Simulation summary

Cl$_2$ adsorbed at the a-Al$_2$O$_3$ surface with an F density of 7.2 per nm², adsorbed without dissociation, 0.90/nm² / ωB97M-V//r²SCAN+rVV10 (remark: not checked against measurements; one small patch, and a learned potential made the glass; the surface is metastable, as it has a lower form) / adsorption energy, defined as E(adsorbate/surface) − E(surface) − E(free adsorbate) -0.51 eV